Simulation summary

C1 Cr2 Pd2(10-11) surface in R-3m, rhombohedral, 7.2 Å film by DFT-PBEsol (remark: doubtful) → surface energy 2.18 J/m2
Al2 Si1 Te1(110) surface in I-42d, tetragonal, 10.5 Å film by HISS (remark: doubtful: it includes the strain energy of another functional's geometry) → surface energy 0.78 J/m2